Simulation summary

1. LaRhIr2Al4 (R-3m), Mössbauer signal from 193Ir nuclei: DFT (r2SCAN) isomer shift against Ir metal (Ir) 0.36 mm/s
2. RuIr (Pmma), Mössbauer signal from 193Ir nuclei: DFT (r2SCAN) isomer shift against Ir metal (Ir) 0.70 mm/s
3. YbIrGe (Pnma), Mössbauer signal from 193Ir nuclei: DFT (r2SCAN) isomer shift against Ir metal (Ir) 0.09 mm/s
4. SrRuIrSi2 (I-4m2), Mössbauer signal from 193Ir nuclei: DFT (r2SCAN) isomer shift against Ir metal (Ir) 0.06 mm/s
5. Nb2Ir2GaSb (I-42d), Mössbauer signal from 193Ir nuclei: DFT (r2SCAN) isomer shift against Ir metal (Ir) 1.22 mm/s
6. Ca2Ir3Zn (R-3m), Mössbauer signal from 193Ir nuclei: DFT (r2SCAN) isomer shift against Ir metal (Ir) 0.98 mm/s
7. Mg13Ir (C2/m), Mössbauer signal from 193Ir nuclei: DFT (r2SCAN) isomer shift against Ir metal (Ir) -0.16 mm/s
8. FeIrCl6 (P-31c), 193Ir Mössbauer spectrum: r2SCAN+rVV10 isomer shift against Ir metal (Ir) -1.82 mm/s
9. La6Ir4Pd (I-42m), Mössbauer signal from 193Ir nuclei: DFT (r2SCAN) isomer shift against Ir metal (Ir) 2.59 mm/s
10. VNi6Ir2 (C2/m), Mössbauer signal from 193Ir nuclei: DFT (r2SCAN) isomer shift against Ir metal (Ir) 1.12 mm/s
11. Ba2IrGa7 (P-4m2), Mössbauer signal from 193Ir nuclei: DFT (r2SCAN) isomer shift against Ir metal (Ir) 0.06 mm/s
12. NbRuRhIr (Pmmm), Mössbauer signal from 193Ir nuclei: DFT (r2SCAN) isomer shift against Ir metal (Ir) 1.17 mm/s